First-principles data

| Compound | Symmetry | Theory | Result |
|---|---|---|---|
| FeGe2Mn3 | Amm2, #38 | r2SCAN+rVV10 | area-averaged γ of the equilibrium crystal shape (ECS) 1.456 J/m²; area fraction of the dominant facet family in the Wulff shape 26 %; equilibrium crystal shape (ECS) flatness 1.06; elongation of the equilibrium crystal shape 1.03; particle sphericity from the Wulff construction 0.95; formation energy at a particle size of 5 nm 0.046 eV/atom |
| HfNTa | P3m1, #156 | DFT-r2SCAN | area-averaged γ of the equilibrium crystal shape (ECS) 2.29 J/m²; area fraction of the dominant facet family in the Wulff shape 76.8 %; equilibrium crystal shape (ECS) flatness 1; elongation of the equilibrium crystal shape 1.15; particle sphericity from the Wulff construction 0.88; formation energy at a particle size of 5 nm -0.925 eV/atom |
| Co3Mn2Si | P63/mmc, #194 | DFT-r2SCAN | area-averaged γ of the equilibrium crystal shape (ECS) 2.178 J/m²; equilibrium crystal shape (ECS) flatness 1.01; elongation of the equilibrium crystal shape 1; particle sphericity from the Wulff construction 0.98; formation energy at a particle size of 5 nm -0.068 eV/atom |
| Hf3MgN4 | I4/mmm, #139 | DFT-r2SCAN | area-averaged γ of the equilibrium crystal shape (ECS) 1.64 J/m²; equilibrium crystal shape (ECS) flatness 1.05; elongation of the equilibrium crystal shape 1; particle sphericity from the Wulff construction 0.82; formation energy at a particle size of 5 nm -1.641 eV/atom |
| Ni2Sc | Fd-3m, #227 | DFT-r2SCAN | area-averaged γ of the equilibrium crystal shape (ECS) 2.077 J/m²; equilibrium crystal shape (ECS) flatness 1; elongation of the equilibrium crystal shape 1; particle sphericity from the Wulff construction 0.99; formation energy at a particle size of 5 nm -0.277 eV/atom |
| O6SnV2 | P42/mnm, #136 | r2SCAN+rVV10 | area-averaged γ of the equilibrium crystal shape (ECS) 1.14 J/m²; area fraction of the dominant facet family in the Wulff shape 56 %; equilibrium crystal shape (ECS) flatness 1; elongation of the equilibrium crystal shape 1.657; formation energy at a particle size of 5 nm -2.311 eV/atom |
| Co5Sc6 | I4/mmm, #139 | DFT-r2SCAN | area-averaged γ of the equilibrium crystal shape (ECS) 1.492 J/m²; area fraction of the dominant facet family in the Wulff shape 41 %; equilibrium crystal shape (ECS) flatness 1.76; elongation of the equilibrium crystal shape 1; particle sphericity from the Wulff construction 0.87; formation energy at a particle size of 5 nm -0.069 eV/atom |
| Al6CaFe6 | Immm, #71 | DFT-r2SCAN | area-averaged γ of the equilibrium crystal shape (ECS) 1.83 J/m²; area fraction of the dominant facet family in the Wulff shape 18 %; equilibrium crystal shape (ECS) flatness 1; elongation of the equilibrium crystal shape 1.03; particle sphericity from the Wulff construction 0.96; formation energy at a particle size of 5 nm -0.035 eV/atom |